First-principles data

At the RPBE//rev-vdW-DF2 level, SiH4(a) → SiH3(a) + H(a) on the Ru(10-11) facet (remark: a stray imaginary mode, so a lower structure may lie near; it probably has a faster way to split; no saddle was found on the path; further bonds break past the saddle) shows a barrier along the proposed path, relative to the adsorbed reactant of 0.00 eV and an energy of the highest point on the proposed path relative to the gas-phase reactant of -1.60 eV.

At the ωB97X-D3(BJ) level, gaseous SbCl⁺ (doublet, cation of: antimony monochloride) shows a distance between Sb and Cl of 2.222 Å.

At the CCSD(T)//ωB97X-D3(BJ) level, the gas-phase ion-pair formation e⁻ + GaMe(NH3) → Ga(NH3)⁺ + CH3⁻ + e⁻ (remark: not checked against measurements) shows a 0 K thermochemical limit for the reaction of 7.56 eV.

At the PBE0-D3(BJ)//ωB97X-D3(BJ) level, the reaction BClI2(g) + e⁻ → BI2⁺(g) + Cl(g) + 2e⁻ (remark: not checked against measurements) shows a 0 K thermochemical limit for the reaction of 11.78 eV.

According to r2SCAN meta-GGA, a Ga atom (bonded to 4 O; 3.29 Å from the defect) at interstitial H (charge -1; as H on metal; nearest metals Zn at 1.7 Å, Ga at 1.9 Å, Ga at 2.5 Å, Ga at 2.8 Å and Zn at 3.1 Å) in amorphous 1:2:1 indium-gallium-zinc oxide (remark: such values missed their lab check; a learned potential made the glass; usually not the lowest form at this charge; includes a lasting rearrangement of the glass) has a NQCC C_Q for Ga-71 of -11.5 MHz and an EFG asymmetry parameter η of 0.78.

According to r2SCAN meta-GGA, CSL Σ3 symmetric tilt grain boundary on (112), tilt axis [1-10], in fcc Ir has a radius of the largest sphere that contains no nucleus of 2.07 Å.

At the transition-state theory on r2SCAN+rVV10 level, the reaction In(CH3)3(g) + H* → In(CH3)2* + CH4(g) (exchange with a surface group; the molecule's C atom bonds to the surface group's H atom, and the rest of the molecule stays on the surface) at a surface N atom on hydrogen-terminated GaN(000-1) surface (H on three top atoms in four, 1.05 nm² cell) (remark: not checked against measurements) shows a log10 of the number of barrier crossings per second per free site from the gas at 1 Torr, 700 °C of 2.7, a log10 of the number of barrier crossings per second per free site from the gas at 1 Torr, 900 °C of 2.4, a log10 of the number of barrier crossings per second per free site from the gas at 1 Torr, 1100 °C of 2.2, a log10 k_ads→TS (k in s⁻¹) at 700 °C of 7.6, a log10 k_ads→TS (k in s⁻¹) at 900 °C of 8.7 and a log10 k_ads→TS (k in s⁻¹) at 1100 °C of 9.5.

According to HSE06 on r2SCAN geometries, an O atom (bonded to 3 In and 1 Zn; 2.73 Å from the defect) at an O vacancy holding one H (charge -1; as H on metal; the missing O was bonded to 3 In and 1 Zn; nearest metals Zn at 1.8 Å, In at 1.8 Å, In at 2.2 Å, Zn at 2.9 Å and In at 3.2 Å) in In-Zn-O in the amorphous phase (In:Zn at. ratio 2:1) (remark: such values missed their lab check; a learned potential made the glass; it may ionize in a larger cell; metals trap two of the electrons, and in HSE06 such forms are almost never as stable as charge +1) has an oxygen-17 quadrupolar coupling C_Q of -2.30 MHz.

At the RPBE level, Ta on Au(110) in pseudomorphic registry (remark: the same calculation in r2SCAN+rVV10 missed its lab check on wetting) shows an energy change per atom on transferring metal from its unstrained bulk to monolayer 1 (negative when it wets) of 1.53 eV, a layer-resolved formation energy per atom, ML 2, relative to unstrained bulk metal of 0.06 eV, a layer-resolved formation energy per atom, ML 3, relative to unstrained bulk metal of 0.01 eV, a surface energy change Δγ at 1 ML, with the film metal referenced to its bulk of 1.97 J/m^2, a per-atom atomization energy of the first adsorbed monolayer, to free atoms and the bare substrate of 5.94 eV and a burial energy per atom of the first monolayer, below the substrate's top layer of -1.25 eV.

At the harmonic transition-state theory on r2SCAN+rVV10//rev-vdW-DF2 level, dissociation of adsorbed SiH2I2 into adsorbed SiH2I and an adsorbed I atom on Si-terminated MnP-type RhSi(011) (axes b < a < c) (remark: the same calculation in rev-vdW-DF2 missed its lab check on barriers; it probably has a faster way to split) shows a log₁₀ of the forward rate constant kf (s⁻¹) at 200 °C of 6.8, a log₁₀ of the forward rate constant kf (s⁻¹) at 300 °C of 7.9, a log₁₀ of the forward rate constant kf (s⁻¹) at 400 °C of 8.6, a log₁₀(k_−1/s⁻¹), reverse step, per site with θ = 1 for each reacting adsorbate, T = 300 °C of -6.9 and a base-10 logarithm of the reactive sticking coefficient at 300 °C of -1.9.

At the DFT-LDA level, vacancy-compensated Be-doped zinc-blende GaN (12.5% of cation sites substituted, 4.17% of N sites vacant) (stress-free, one quasi-random Ga42Be6N46 cell) (remark: not checked against measurements) shows an a-axis length of 4.416 Å.

According to collision-limit rate theory on ωB97M-V//ωB97X-D3(BJ), the gas-phase formation of Ni(CH2CHCH2)(CH3) and Al(CH2CHCH2)(CH3)2 from Ni(CH2CHCH2)2 and Al(CH3)3 via ligand exchange (remark: not checked against measurements; no saddle was found, and the real rate may be far lower; one step's saddle wasn't found in DFT) has a log10 rate constant (upper bound, cm3 molecule-1 s-1, 100 °C, high-P limit) of -26.8, a log10 rate constant (upper bound, cm3 molecule-1 s-1, 200 °C, high-P limit) of -22.7, a log10 rate constant (upper bound, cm3 molecule-1 s-1, 300 °C, high-P limit) of -20.0 and a log10 rate constant (upper bound, cm3 molecule-1 s-1, 400 °C, high-P limit) of -18.0.

According to scalar-relativistic CCSD(T), an isolated pair of neutral Ne and Pb atoms (lowest electronic state found, classical scattering by the repulsive part of the potential, by centre-of-mass energy) (remark: not checked against measurements) has a momentum-transfer cross section at 100 eV of 3.79 Å², a momentum-transfer cross section at 300 eV of 2.29 Å², a momentum-transfer cross section at 1000 eV of 1.16 Å² and a momentum-transfer cross section at 3000 eV of 0.573 Å².

At the PBEsol ΔSCF on r2SCAN+rVV10 geometries level, a C atom (bonded to 4 F) of intact adsorbed CF4 on bare, unpassivated (0001) surface of the α polymorph of Al2O3 (coverage 0.73 per nm²) (remark: not checked against measurements; less sure, as electrons probably drifted into a level that the hole pulls down) shows a C 1s core-level shift with respect to C bound to 4 F atoms in gaseous CF4 of -0.33 eV.

At the PBE0-D3(BJ)/SMD//B3LYP-D4 level, the aqueous cleavage of the Ge-O bond of GeCl2(OH)-OGeH3 (a cluster model of GeO2) by acid hydrolysis with H3O⁺ (3 further explicit waters, etchant at 1 mol/L, associative path) (remark: this method missed its lab check) shows a Gibbs free energy of association of the separated reactants into the reactant complex at 25 °C of 25.0 kJ mol⁻¹, a relative Gibbs energy of TS1 (Ge-O formation, 25 °C, separated reactants taken as zero) of 53.1 kJ mol⁻¹, a ΔG for forming the first intermediate, an adduct, from the separate reactants at 25 °C of 51.6 kJ mol⁻¹, a relative free energy at 25 °C of the adduct formed as the second intermediate, with the sum of the isolated reactants set to zero of 49.0 kJ mol⁻¹, a ΔG(INT3, adduct) vs. separated reactants at 25 °C of 44.5 kJ mol⁻¹ and a Gibbs free energy of the fourth transition state (Ge-O bond cleavage) relative to the separated reactants at 25 °C of 58.3 kJ mol⁻¹.

According to rev-vdW-DF2, the reaction MoCp2Cl2* + H* → MoCp2Cl* + HCl* on Mo(110) (remark: this method missed its lab check; the barrier may be far too high, as the path may not begin at the reactant's lowest pose; probably too high; only an estimate, as no saddle converged) has an ETS − EIS, with the reactants adsorbed separately as the initial state of 3.28 eV.

According to r2SCAN-D4//PBE0-D3(BJ), the gas-phase reaction W(NMe2)6 → WH(NMe2)5 + MeN=CH2 (remark: not checked against measurements) has a reaction enthalpy at 298 K of 177.2 kJ mol⁻¹.

At the rev-vdW-DF2 level, the surface reaction TaCl5* + SiCl3* ⟶ TaCl4* + SiCl4* on the Si-terminated TaSi2(10-12) slab (remark: this method missed its lab check; the surface itself rearranges; the barrier may be far too high, as the path may not begin at the reactant's lowest pose; further bonds break past the saddle) shows an ETS − EIS, with the reactants adsorbed separately as the initial state of 1.59 eV.

At the scalar-relativistic MP2 level, the bromine–xenon neutral-atom pair in isolation (lowest electronic state found, relative to the separate atoms) (remark: not checked against measurements) shows an interaction energy at a separation of 0.8 Å of 578.7 eV, an interaction energy at a separation of 0.9 Å of 365.4 eV, an interaction energy at a separation of 1 Å of 241.0 eV, an interaction energy at a separation of 1.1 Å of 164.3 eV, an interaction energy at a separation of 1.2 Å of 113.6 eV and an interaction energy at a separation of 1.3 Å of 78.96 eV.

According to a collision-limit estimate on ωB97M-V//PBE0-D3(BJ), the gas-phase reaction Ti(C5Me5)(OH)3 → Ti(C5Me5)(OH)2 + OH (remark: not checked against measurements) has an upper limit of log10 k∞ (k∞ in s⁻¹) at 200 °C of -24.7, an upper limit of log10 k∞ (k∞ in s⁻¹) at 300 °C of -17.1 and an upper limit of log10 k∞ (k∞ in s⁻¹) at 400 °C of -11.8.

At the r2SCAN + T-matrix and Boltzmann transport level, Zn_C in 4H-carborundum (4H polytype, hexagonal (h) C site, charge +1, 3 unpaired electrons, no free-carrier scattering, 1e20 defects/cm³) (remark: this method missed its lab check on dopants that give free carriers; leaves out scattering by the defect's spin or reorientation) shows an average mass-only phonon-defect scattering rate at 2 THz of 0.29 ns⁻¹, an average mass-only phonon-defect scattering rate at 3 THz of 1.8 ns⁻¹, an average mass-only phonon-defect scattering rate at 4 THz of 7.8 ns⁻¹, an average mass-only phonon-defect scattering rate at 6 THz of 120 ns⁻¹, an average mass-only phonon-defect scattering rate at 8 THz of 120 ns⁻¹ and an average mass-only phonon-defect scattering rate at 12 THz of 57 ns⁻¹.

According to DFT (PBEsol), Mg-doped, O-deficient tetragonal HfO2 (P42/nmc) with Mg on 3.12% of cation sites and compensating vacancies on 1.56% of O sites (clamped to the polar phase's (001) plane at 0% biaxial strain, in its own lowest orientation, one quasi-random Hf31MgO63 cell) (remark: the same calculation in r2SCAN+rVV10 missed its lab check; the tetragonal cell is distorted, and is tetragonal only on average) has an orientationally averaged static dielectric constant, clamped cell of 28.1, a clamped out-of-plane static dielectric constant with the c axis lying in the film plane of 34.2, a lowest principal static κ at fixed strain of 21.0, an intermediate principal value of the clamped static dielectric tensor of 28.1 and a maximum principal value of the clamped static dielectric tensor (constant strain) of 35.2.

According to optB88-vdW//rev-vdW-DF2, the reaction Al(C2H5)(acac)* → Al(C2H5)* + acac* on Al-terminated θ-CuAl2(001) (acac: acetylacetonate) (remark: this method puts whole depositions too far uphill; the surface itself rearranges) has a ΔE of reaction with adsorbates at infinite separation of 0.59 eV.

According to r2SCAN meta-GGA, V_S in 2H-molybdenum(IV) sulfide (No. 194) (2H polytype, at the measured lattice, charge 0) (remark: such values missed their lab check, which had only other elements) has an initial-state Mo 3d core-level binding-energy shift relative to the perfect crystal, averaged over 3 atoms 2.4 Å from the defect center of -0.03 eV, an initial-state S 2p core-level binding-energy shift relative to the perfect crystal, averaged over 6 atoms 3.1 Å from the defect center of 0.01 eV, an initial-state chemical shift of the sulfur 2p binding energy for one atom 3.2 Å from the centre of the defect, referenced to the perfect lattice of -0.10 eV, an initial-state S 2p core-level binding-energy shift relative to the perfect crystal, averaged over 3 atoms 3.6 Å from the defect center of -0.01 eV, an initial-state Mo 3d core-level binding-energy shift relative to the perfect crystal, averaged over 2 atoms 3.9 Å from the defect center of 0.02 eV and an initial-state chemical shift of the molybdenum 3d binding energy for one atom 4.0 Å from the centre of the defect, referenced to the perfect lattice of 0.02 eV.